Ba4TaP4 (P42/nmc)
functional: r²SCAN+rVV10
log moment slope with log volume: 1.06
hydrostatic bulk modulus: 43.8 GPa

Rb3AuTe (P21/m)
functional: r²SCAN+rVV10
formation energy: -0.81 eV per atom